LMBJ gives the neutral point defect Vac$_\text{Sr}$ in SrB$_2$PbO$_6$ (R$\bar{3}$) (40-atom supercell) a M$_{tot}$ per cell of 2 μB and a largest single-site spin moment (m$_{max}$) of 0.254 μB.

DFT (PBEsol) gives a (110) surface slab of K$_2$NaZnF$_6$ (t ≈ 9 Å, outermost F atoms replaced with Br) (remark: doubtful) a workfunction of 6.39 eV.

HISS gives NbNi$_2$Al$_5$ (I4/mmm) an electronic density of states near the Fermi level (within about 0.2 eV) of 0.170 states/eV per atom.

HISS gives ordered Ba$_{0.5}$Sr$_{0.5}$Cd (R3m) an electronic density of states near the Fermi level (within about 0.4 eV) of 0.768 states/eV per atom.